- Mn at the Σ5 (001) twist grain boundary in bcc Mo, substituting for Mo, 1.01 solute atoms per nm²: PBEsol + Landauer transport (remark: the same calculation in r2SCAN missed its lab check on pure metals' clean boundaries; what a magnetic solute adds depends strongly on the functional; the functionals differ on the solute's moment; may not be converged) increase in resistance-area product over the clean boundary 0.010 fΩ m², specific resistance 1.08 fΩ m², mean probability of electron backscattering at the interface 57.9 %, areal Landauer conductance 0.5363 ×10¹⁵ S/m²
- alpha-quartz GeO2 in #152, F–F defect pair (F_O–F_O), charge +1, spin 1/2, about C1 symmetry, nucleus: Ge with 3 O at 1.73 to 2.08 Å, part of the defect and with the most spin: HSE06 (remark: this charge is never the stable one; the isotropic part lacks core polarization) germanium-73 hyperfine tensor eigenvalue closest to zero -977 MHz, germanium-73 hyperfine tensor eigenvalue with the middle absolute value -978 MHz, principal ⁷³Ge HFCC of greatest magnitude -1029 MHz
- Al2O3 on As-terminated In0.5Ga0.5As(001), As dangling bond (backed by one As, one Ga and one In) with S in place of the As (charge -2; 1.0 Å into the In0.5Ga0.5As from the interface; nearest its centre are S at 0.0 Å, Ga at 2.3 Å and In at 2.5 Å) in a stack: PBEsol on HSE06 geometries (remark: atoms' shifts narrowly missed their lab check; one small model of the interface; the alloy is an ordered stand-in; includes a wider rearrangement of the stack) defect-induced O 1s core-level binding-energy shift without final-state effects, for an individual atom 4.2 Å from the defect centre -0.45 eV, defect-induced As 3d core-level binding-energy shift without final-state effects, for an individual atom 4.3 Å from the defect centre -0.39 eV, defect-induced Al 2p core-level binding-energy shift without final-state effects, for an individual atom 4.4 Å from the defect centre -0.47 eV, defect-induced As 3d core-level binding-energy shift without final-state effects, for an individual atom 4.5 Å from the defect centre -0.26 eV
- corundum (Al2O3), Ag atom occupying an Al lattice site (Ag_Al), charge +1, spin 1/2, about C1 symmetry, nucleus: O with 3 Al at 1.83 to 1.94 Å and 1 Ag at 2.07 Å, 2.07 Å from the atom with the most spin: DD-PBE0 on HSE06 geometries ¹⁷O Fermi contact term -65.8 MHz, ¹⁷O anisotropic hfi parameter (A∥ − a)/2 -40.0 MHz, quadrupolar coupling constant χ of oxygen-17 -4.25 MHz, ∫(ρ↑ − ρ↓) dV over the atom's Voronoi cell 0.226 electrons